Simulation summary

formula & symmetry & method & result \\
\hline
tetragonal Sc$_2$RhSi$_2$ & P4/mbm & r2SCAN & Sc 3d orbital occupancy per atom 1.9; barycentre of the filled part of the Sc 3d band referenced to the Fermi energy -2.02 eV; Rh 4d orbital occupancy per atom 8.4; barycentre of the filled part of the Rh 4d band referenced to the Fermi energy -2.84 eV; Si 3p orbital occupancy per atom 3.1; barycentre of the filled part of the Si 3p band referenced to the Fermi energy -3.27 eV \\
Li3Ca2PaSe6 & C2/m & r2SCAN & Pa 6d orbital occupancy per atom 2.8; Pa 5f orbital occupancy per atom 1.7; mean energy of the filled protactinium 5f states measured from the valence band edge -0.74 eV; Se 4p orbital occupancy per atom 4.9; mean energy of the filled selenium 4p states measured from the valence band edge -1.34 eV \\
Cs6Au3H2Br & C2/m & r2SCAN+rVV10 & Br 4p orbital occupancy per atom 5.8; mean energy of the filled bromine 4p states measured from the valence band edge -2.27 eV \\
BaRu4As12 & Im-3 & r2SCAN & As 4p orbital occupancy per atom 3.3; barycentre of the filled part of the As 4p band referenced to the Fermi energy -3.09 eV \\
monoclinic AsI & C2/m & r2SCAN+rVV10 & As 4s orbital occupancy per atom 1.9; mean energy of the filled arsenic 4s states measured from the valence band edge -10.28 eV; As 4p orbital occupancy per atom 3.0; I 5p orbital occupancy per atom 5.1; mean energy of the filled iodine 5p states measured from the valence band edge -2.58 eV \\
monoclinic Ca$_3$RuC$_4$ & C2/m & r2SCAN & Ru 4d orbital occupancy per atom 7.7; barycentre of the filled part of the Ru 4d band referenced to the Fermi energy -1.55 eV; C 2p orbital occupancy per atom 3.4; barycentre of the filled part of the C 2p band referenced to the Fermi energy -4.69 eV \\
monoclinic C$_{12}$H$_8$N$_2$O$_6$U & Cc & r2SCAN+rVV10 & N 2p orbital occupancy per atom 3.5; mean energy of the filled nitrogen 2p states measured from the valence band edge -3.80 eV; H 1s orbital occupancy per atom 0.7; mean energy of the filled hydrogen 1s states measured from the valence band edge -5.42 eV; U 6d orbital occupancy per atom 1.7; mean energy of the filled uranium 6d states measured from the valence band edge -3.44 eV \\
monoclinic La$_{11}$Ni$_4$Si$_6$ & C2/m & r2SCAN & Si 3p orbital occupancy per atom 3.1; barycentre of the filled part of the Si 3p band referenced to the Fermi energy -1.70 eV \\